Computed values

With r2SCAN, we obtain for Co<sub>3</sub>IrSb<sub>4</sub>S<sub>4</sub> [R3, No. 146] a density ρ of 7.96 g/cm3, a decomposition energy ΔE<sub>d</sub> (compound minus competing phases) of 52 meV atom⁻¹ and a cohesive energy of 4.01 eV/atom.

With r2SCAN, we obtain for CaYSc<sub>2</sub>SiAs [P4/nmm, No. 129] (remark: the magnetic order is undecided) a net magnetization of 0.27 μB per atom.

Calculations on SrAgVO4 [P21/c] with the study of doping limits (r²SCAN, against HSE06's band edges) yield an n-type doping limit below the conduction band minimum of 2.09 eV.

With HSE06, we obtain for YSc<sub>3</sub>Pt<sub>4</sub>Sb<sub>4</sub> [P-43m, No. 215] a calculated band-gap energy of 0.93 eV.